First-principles data

* hydroxylated (1̄11) surface of monoclinic HfO₂ with 2.3 terminal and 2.3 bridging OH groups per nm², C atom (in C10H24MoN3; bonded to 3 H and N; one of 2 alike) of the adsorbed product of the step O-H* + Mo(NtBu)2(NMe2)2 → O-Mo(NtBu)2(NMe2)* + HNMe2, coverage 0.76 × 10¹⁴ cm⁻²: PBEsol ΔSCF on r²SCAN+rVV10 geometries (remark: its lab check passed, but had no case like this; the product may have lower forms) C 1s core ionization energy (relative to the vacuum level of the surface with no adsorbate, calibrated using one experimental peak) 289.93 eV
* O-terminated TiN(111) (1 ML of O on the sites of the next N layer, with H on one third of the O atoms), C atom (in C6H19N2Si, which has no bond to the surface; bonded to 3 H and N; C-N 1.49 Å; one of 3 alike) of reacted SiMe2(NMe2)2 (turned into C6H19N2Si (with H from the slab, with no bond to the surface)), coverage 1.08 × 10¹⁴ cm⁻²: PBEsol ΔSCF on r²SCAN+rVV10 geometries (remark: its lab check passed, but had no case like this; an idealized termination; other products may be lower; the hole is probably overscreened in this small cell; a charge-transfer final state, so the main line may lie higher) C 1s XPS peak position on a Fermi-referenced binding-energy scale calibrated with one measured line 287.38 eV
* bare Si(100) in the p(2×2) buckled-dimer reconstruction, C atom (bonded to O and Co, and to Si of the surface) of intact adsorbed Co(CO)3(NO), coverage 0.85 × 10¹⁴ cm⁻²: r²SCAN ΔSCF on r²SCAN+rVV10 geometries (remark: its lab check passed, but had no case like this; less sure, as electrons probably drifted into a level that the hole pulls down) C 1s core ionization energy (relative to the vacuum level of the surface with no adsorbate, calibrated using one experimental peak) 291.17 eV
* bare RuAl(110), C atom (bonded to 3 C, and to Ru of the surface) of intact adsorbed Ru(EtCp)2, coverage 1.00 per nm²: PBEsol ΔSCF on r²SCAN+rVV10 geometries (remark: its lab check passed, but had no case like this; partly dissociated, with a bond stretched by over 18%; at best metastable, as a reacted form is lower) C 1s XPS peak position on a Fermi-referenced binding-energy scale calibrated with one measured line 284.51 eV
* Al₂O₃(0001) (α phase, clean surface), C atom (bonded to 3 H and Si; one of 3 alike) of intact adsorbed SiHMe3, coverage 0.73 × 10¹⁴ cm⁻²: HSE06 ΔSCF on r²SCAN+rVV10 geometries (remark: its lab check passed, but had no case like this; at best metastable, as a reacted form is lower) C 1s core ionization energy (relative to the vacuum level of the surface with no adsorbate, calibrated using one experimental peak) 289.63 eV
* clean NiSi(010) surface (indexed in Pnma with b as the shortest axis), C atom (in CH3; bonded to 3 H, and to Si of the surface) of reacted AlMe2Cl (split into CH3AlCl (on Ni and Si) and CH3 (on Si)), coverage 0.89 × 10¹⁴ cm⁻²: RPBE ΔSCF on r²SCAN+rVV10 geometries (remark: its lab check passed, but had no case like this; the thin slab distorts; the surface is metastable, as it has a lower form; other products may be lower) C 1s XPS peak position on a Fermi-referenced binding-energy scale calibrated with one measured line 283.58 eV
* (0001)-oriented β-Si₃N₄ with surface concentrations of 6.0 × 10¹⁴ NH₂/cm² and 6.0 × 10¹⁴ NH/cm², C atom (in C3H12HfN3; bonded to 2 H, N and C) of the adsorbed product of the step N-Hf(NH2)(NEtMe)2* + NH3 → N-Hf(NH2)2(NEtMe)* + HNEtMe (earlier: Hf(NEtMe)4 binds at N-H and loses NEtMe as HNEtMe, then NH3 replaces the grafted group's NEtMe with NH2, releasing HNEtMe), coverage 0.67 × 10¹⁴ cm⁻²: PBEsol ΔSCF on r²SCAN+rVV10 geometries (remark: its lab check passed, but had no case like this; the product may have lower forms) C 1s core ionization energy (relative to the vacuum level of the surface with no adsorbate, calibrated using one experimental peak) 289.50 eV
* gaseous ethylmethylamine (HNEtMe), C atom (bonded to 3 H and C), single molecule in vacuum: HSE06 ΔSCF on r²SCAN+rVV10 geometries C 1s BE (vs. E_vac, one-point calibration to experiment) 290.60 eV, C 1s CLS relative to C coordinated to 4 H in an isolated CH₄ molecule -0.24 eV
* uncovered (0001) face of cobalt, C atom (in CH3In; bonded to 3 H and In) of reacted InMe3 (split into CH3In (on Co) and 2 × CH3 (on Co)), coverage 1.19 × 10¹⁴ cm⁻²: PBEsol ΔSCF on r²SCAN+rVV10 geometries (remark: its lab check passed, but had no case like this; other products may be lower; the hole is probably overscreened in this small cell; a charge-transfer final state, so the main line may lie higher) C 1s XPS peak position on a Fermi-referenced binding-energy scale calibrated with one measured line 284.01 eV
* uncovered (111) face of iridium, C atom (bonded to 2 F and C, and to Ir of the surface; one of 2 alike) of intact adsorbed hexafluorobutadiene, coverage 0.98 × 10¹⁴ cm⁻²: r²SCAN ΔSCF on r²SCAN+rVV10 geometries (remark: its lab check passed, but had no case like this) C 1s XPS peak position on a Fermi-referenced binding-energy scale calibrated with one measured line 287.18 eV
* uncovered (111) face of copper, C atom (bonded to 3 H and Si) of intact adsorbed SiH3Me, coverage 1.14 × 10¹⁴ cm⁻²: PBEsol ΔSCF on r²SCAN+rVV10 geometries (remark: its lab check passed, but had no case like this) C 1s XPS peak position on a Fermi-referenced binding-energy scale calibrated with one measured line 284.01 eV
* Si0.5Ge0.5(100), with OH on each dimer's Si and H on its Ge, on alternate sides of the row, C atom (in CO2; bonded to 2 O, and to Ge of the surface) of reacted CO2 (inserted into a surface Ge-Si bond), coverage 0.82 per nm²: r²SCAN ΔSCF on r²SCAN+rVV10 geometries (remark: one random arrangement of the alloy; other products may be lower; less sure, as electrons probably drifted into a level that the hole pulls down) C 1s core ionization energy (relative to the vacuum level of the surface with no adsorbate, calibrated using one experimental peak) 291.87 eV
* uncovered (0001) face of ruthenium, C atom (bonded to 3 H and N; one of 6 alike) of intact adsorbed Al(NMe2)3, coverage 0.99 × 10¹⁴ cm⁻²: RPBE ΔSCF on r²SCAN+rVV10 geometries (remark: its lab check passed, but had no case like this) C 1s XPS peak position on a Fermi-referenced binding-energy scale calibrated with one measured line 285.39 eV
* gaseous bis(tert-butylimido)bis(dimethylamido)molybdenum (Mo(NtBu)2(NMe2)2), C atom (bonded to 3 H and N; one of 4 alike), single molecule in vacuum: PBEsol ΔSCF on r²SCAN+rVV10 geometries (remark: its lab check passed, but lacked some of these elements) C 1s BE (vs. E_vac, one-point calibration to experiment) 290.74 eV, C 1s CLS relative to C coordinated to 4 H in an isolated CH₄ molecule -0.10 eV
* SiO₂ (amorphous, Si-CH₃ coverage 4.1 nm⁻²), C atom (in CH3; bonded to 3 H, and to Si of the surface) of reacted InMe3 (split into C2H6In (on O) and CH3 (on Si)), coverage 0.69 × 10¹⁴ cm⁻²: HSE06 ΔSCF on r²SCAN+rVV10 geometries (remark: its lab check passed, but had no case like this; one small patch, and a learned potential made the glass; other products may be lower) C 1s core ionization energy (relative to the vacuum level of the surface with no adsorbate, calibrated using one experimental peak) 289.77 eV
* O(2×1)/Mo(110) with threefold-hollow adsorption at θ_O = 0.5, C atom (bonded to 3 H and N; one of 8 alike) of intact adsorbed Sn(NMe2)4, coverage 0.89 × 10¹⁴ cm⁻²: RPBE ΔSCF on r²SCAN+rVV10 geometries (remark: its lab check passed, but had no case like this; the hole is probably overscreened in this small cell; a charge-transfer final state, so the main line may lie higher) C 1s XPS peak position on a Fermi-referenced binding-energy scale calibrated with one measured line 285.90 eV
* AlN(101̄0) with 1 ML of NH₂ on Al and 1 ML of H on N (1 ML = one per top-layer atom of that element), C atom (in C2H5Al; bonded to 3 H and C) of the adsorbed product of the step N-H* + N-AlEt2* → (N)2AlEt* + C2H6 (earlier: AlEt3 monomer binds at N-H and loses Et as C2H6), coverage 1.08 × 10¹⁴ cm⁻²: HSE06 ΔSCF on r²SCAN+rVV10 geometries (remark: its lab check passed, but had no case like this; the product may have lower forms) C 1s core ionization energy (relative to the vacuum level of the surface with no adsorbate, calibrated using one experimental peak) 289.12 eV
* bare non-crystalline InGaZnO₄, C atom (in C2H5S; bonded to 3 H and C) of reacted EtSH (split into C2H5S (on Zn) and H (on O)), coverage 0.86 × 10¹⁴ cm⁻²: HSE06 ΔSCF on r²SCAN+rVV10 geometries (remark: its lab check passed, but had no case like this; one small patch, and a learned potential made the glass; other products may be lower) C 1s core ionization energy (relative to the vacuum level of the surface with no adsorbate, calibrated using one experimental peak) 290.81 eV
* CoSi₂(111) (bare, Si-Co-Si termination), C atom (in CH3Al; bonded to 3 H and Al) of reacted AlMe3 (split into CH3Al (on Co and Si) and 2 × CH3 (on Si)), coverage 0.91 × 10¹⁴ cm⁻²: PBEsol ΔSCF on r²SCAN+rVV10 geometries (remark: its lab check passed, but had no case like this; other products may be lower) C 1s XPS peak position on a Fermi-referenced binding-energy scale calibrated with one measured line 283.23 eV
* amorphous HfO₂ layer between (001)-oriented TiN electrodes with an additional 5.2 oxygen atoms per square nanometre, added C atom (bonded to 1 N at 1.37 Å and 5 Ti at 2.08 to 2.24 Å; in the electrode's outer plane) at C on O's site (in the electrode's outer plane) in a stack: r²SCAN ΔSCF (remark: atoms' shifts narrowly missed their lab check; one small model of the interface; the stack has a lower, rebuilt form; includes a wider rearrangement of the stack; atoms move off their sites; the oxide's binding energies are probably too high) Fermi-level-referenced C 1s binding energy (calibrated with one measured line) 283.38 eV
* gaseous triethylaluminium (AlEt3), C atom (bonded to 3 H and C; one of 3 alike), single molecule in vacuum: RPBE ΔSCF on r²SCAN+rVV10 geometries (remark: its lab check passed, but lacked some of these elements) C 1s BE (vs. E_vac, one-point calibration to experiment) 290.30 eV, C 1s CLS relative to C coordinated to 4 H in an isolated CH₄ molecule -0.54 eV
* bare monoclinic ZrO2(-111), C atom (bonded to 3 H and N; one of 2 alike) of intact adsorbed SiMe3(NMe2), coverage 0.75 per nm²: r²SCAN ΔSCF on r²SCAN+rVV10 geometries (remark: its lab check passed, but had no case like this) C 1s core ionization energy (relative to the vacuum level of the surface with no adsorbate, calibrated using one experimental peak) 290.68 eV
* gaseous tetrahydrofuran (THF), C atom (bonded to 2 H, O and C; one of 2 alike), single molecule in vacuum: PBEsol ΔSCF on r²SCAN+rVV10 geometries C 1s BE (vs. E_vac, one-point calibration to experiment) 291.94 eV, C 1s CLS relative to C coordinated to 4 H in an isolated CH₄ molecule 1.10 eV
* gaseous bis(1-dimethylamino-2-methyl-2-propoxo)germanium (Ge(dmamp)2), C atom (bonded to 2 H, N and C; C-N 1.46 Å, C-C 1.54 Å), isolated molecule: PBEsol ΔSCF on r²SCAN+rVV10 geometries C 1s BE (vs. E_vac, one-point calibration to experiment) 290.73 eV, C 1s CLS relative to C coordinated to 4 H in an isolated CH₄ molecule -0.11 eV
* bare Ge(100) in the p(2×2) buckled-dimer reconstruction, C atom (in C9H24HfN3; bonded to 3 H and C; C-C 1.52 Å) of the adsorbed product of the step Hf(NEtMe)4 → Hf(NEtMe)3* + NEtMe*, coverage 0.78 × 10¹⁴ cm⁻²: HSE06 ΔSCF on r²SCAN+rVV10 geometries (remark: its lab check passed, but had no case like this; the product may have lower forms) C 1s core ionization energy (relative to the vacuum level of the surface with no adsorbate, calibrated using one experimental peak) 290.44 eV
* uncovered (111) face of rhodium, C atom (bonded to 3 H and Si; one of 2 alike) of intact adsorbed SiMe2(NMe2)2, coverage 1.01 × 10¹⁴ cm⁻²: RPBE ΔSCF on r²SCAN+rVV10 geometries (remark: its lab check passed, but had no case like this; the hole is probably overscreened in this small cell) C 1s XPS peak position on a Fermi-referenced binding-energy scale calibrated with one measured line 284.46 eV
* gaseous tetraethylgermane (GeEt4), C atom (bonded to 3 H and C; one of 4 alike), single molecule in vacuum: RPBE ΔSCF on r²SCAN+rVV10 geometries C 1s BE (vs. E_vac, one-point calibration to experiment) 290.31 eV, C 1s CLS relative to C coordinated to 4 H in an isolated CH₄ molecule -0.53 eV
* gaseous tris(dimethylamino)phosphine (P(NMe2)3), C atom (bonded to 3 H and N; one of 6 alike), single molecule in vacuum: HSE06 ΔSCF on r²SCAN+rVV10 geometries C 1s BE (vs. E_vac, one-point calibration to experiment) 291.03 eV, C 1s CLS relative to C coordinated to 4 H in an isolated CH₄ molecule 0.19 eV
* clean In₂O₃(111) (bixbyite, space group Ia-3), C atom (in C2H3O2; bonded to 2 O and C) of reacted acetic acid (split into C2H3O2 (on In) and H (on O)), coverage 0.56 × 10¹⁴ cm⁻²: r²SCAN ΔSCF on r²SCAN+rVV10 geometries (remark: other products may be lower; less sure, as electrons probably drifted into a level that the hole pulls down) C 1s core ionization energy (relative to the vacuum level of the surface with no adsorbate, calibrated using one experimental peak) 293.91 eV